Calculated properties

- monoclinic HfO<sub>2</sub>, Hf<sub>i</sub> defect, spin magnetic moments of 0 and 1 μB in charge states +2 and +1, respectively: r2SCAN meta-GGA (remark: a lower electronic state was found; such barriers missed their lab check, and real ones can be far lower) Marcus barrier for conduction-band electron capture by the +2 charge state 0.04 eV